First-principles data

Compound, Case, Method, Remark, Result
gaseous tantalum pentaiodide (TaI5), "I atom (bonded to Ta; I-Ta 2.71 Å; one of 2 alike), isolated molecule", all-electron r2SCAN ΔSCF on r2SCAN+rVV10 geometries, "its lab check passed, but lacked some of these elements", I 3d5/2 core-electron binding energy shift (ΔCEBE) relative to I bound to H in an isolated HI molecule -1.77 eV
"bare, unpassivated (-111) surface of the monoclinic polymorph of ZrO2", "I atom (in I3Ti; bonded to Ti) of reacted TiI4 (split into I3Ti (on O and Zr) and I (on Zr)), coverage 0.75 per nm²", PBEsol ΔSCF on r2SCAN+rVV10 geometries, not checked against measurements; other products may be lower, core-level I 3d5/2 binding-energy shift (relative to I bonded to Ti in gaseous titanium tetraiodide) -2.17 eV
uncovered (111) face of copper, "I atom (bonded to 3 Cu of the surface; one of 3 alike) of reacted InI3 (split into In (on Cu) and 3 × I (on Cu)), coverage 1.14 per nm²", PBEsol ΔSCF on r2SCAN+rVV10 geometries, not checked against measurements; other products may be lower, I 3d5/2 binding energy shift relative to I bonded to In in gas-phase InI3 (work function of the adsorbate-free surface added) -1.95 eV